Computed values

r²SCAN predicts that the Lu₃W/a-Al₂O₃ interface (remark: a learned potential made the glass) has a work function of the metal surface exposed by separating the interface of 3.057 eV and a work of adhesion W_ad for rigid separation of 3.650 J/m^2. r²SCAN gives the Pt₃Ta/a-HfO₂ interface (remark: a learned potential made the glass) a work function of the metal surface exposed by separating the interface of 4.734 eV and a work of adhesion W_ad for rigid separation of 2.141 J/m^2. r²SCAN predicts that the crystalline Ti₃NbN₄/a-HfSiO₄ interface, with 4.5 interfacial O atoms per nm² (remark: a learned potential made the glass) has a work function of the metal surface exposed by separating the interface of 5.861 eV. r²SCAN predicts that the crystalline NbW/a-ZrO₂ interface, with 2 interfacial O atoms per nm² (remark: a learned potential made the glass) has a work function of the metal surface exposed by separating the interface of 4.618 eV and a work of adhesion W_ad for rigid separation of 3.816 J/m^2. r²SCAN gives the CrFe/a-Al₂O₃ interface (remark: a learned potential made the glass) a work function of the metal surface exposed by separating the interface of 4.179 eV and a work of adhesion W_ad for rigid separation of 2.555 J/m^2. r²SCAN gives the largely disordered Tl/a-HfO₂ interface, with 4.5 interfacial O atoms per nm² (remark: a learned potential made the glass) a work function of the metal surface exposed by separating the interface of 4.269 eV. r²SCAN gives the Mg₃Nb/a-Al₂O₃ interface (remark: a learned potential made the glass) a work function of the metal surface exposed by separating the interface of 3.416 eV. r²SCAN gives the crystalline Zr₃WC₄/a-Al₂O₃ interface (remark: a learned potential made the glass) a work function of the metal surface exposed by separating the interface of 3.283 eV and a work of adhesion W_ad for rigid separation of 1.498 J/m^2. r²SCAN gives the largely disordered Ni₃Zr/a-HfO₂ interface (remark: a learned potential made the glass) a work function of the metal surface exposed by separating the interface of 3.559 eV and a work of adhesion W_ad for rigid separation of 3.374 J/m^2. r²SCAN gives crystalline HfNbN2 on amorphous HfO2 (remark: a learned potential made the glass) a work function of the metal surface exposed by separating the interface of 4.636 eV and a work of adhesion W_ad for rigid separation of 0.835 J/m^2. r²SCAN gives the crystalline Os₃Mo/a-Al₂O₃ interface, with 4.5 interfacial O atoms per nm² (remark: a learned potential made the glass) a work function of the metal surface exposed by separating the interface of 5.477 eV and a work of adhesion W_ad for rigid separation of 1.822 J/m^2. r²SCAN predicts that the crystalline Ti₃Tl/a-ZrO₂ interface (remark: a learned potential made the glass) has a work function of the metal surface exposed by separating the interface of 3.611 eV and a work of adhesion W_ad for rigid separation of 4.381 J/m^2. r²SCAN predicts that the largely disordered CaZr/a-HfO₂ interface, with 2 interfacial O atoms per nm² (remark: a learned potential made the glass) has a work function of the metal surface exposed by separating the interface of 3.007 eV and a work of adhesion W_ad for rigid separation of 3.587 J/m^2. r²SCAN predicts that largely disordered Ca on amorphous ZrO2 (remark: a learned potential made the glass) has a work function of the metal surface exposed by separating the interface of 2.975 eV and a work of adhesion W_ad for rigid separation of 3.791 J/m^2. r²SCAN predicts that the largely disordered Ca/a-ZrO₂ interface, with 7 interfacial O atoms per nm² (remark: a learned potential made the glass) has a work function of the metal surface exposed by separating the interface of 3.109 eV. r²SCAN gives the largely disordered Ca₃Mo/a-Al₂O₃ interface (remark: a learned potential made the glass) a work function of the metal surface exposed by separating the interface of 2.787 eV and a work of adhesion W_ad for rigid separation of 3.296 J/m^2.